Compound	Space group	System	Functional	Remark	Result
HfWCo	Fmmm	+1.5% biaxial strain in the (100) plane	PBEsol	doubtful	E_strain 8.026 meV atom⁻¹
ScAlN2	P4/mmm, #123	biaxially strained by +1.6% in the (100) plane, cell otherwise fixed	PET-OMAD-S+D3(BJ) (machine-learned potential)	-	E_strain 8.273 meV atom⁻¹; average in-plane stress (σxx + σyy)/2 (tensile > 0) 8.373 GPa
Co3PdGeSi3	R3, #146	uniaxial strain ε = -1.2% along [0001]	MACE-MPA-0 (machine-learned potential)	-	E_strain 1.352 meV atom⁻¹; axial stress under uniaxial loading (tensile positive) -3.039 GPa
MgZnAl4O8	F-43m	+3.6% biaxial strain in the (001) plane, other dimensions held	PET-OMAD-S (machine-learned potential)	-	E_strain 30.02 meV atom⁻¹; average in-plane stress (σxx + σyy)/2 (tensile > 0) 12.99 GPa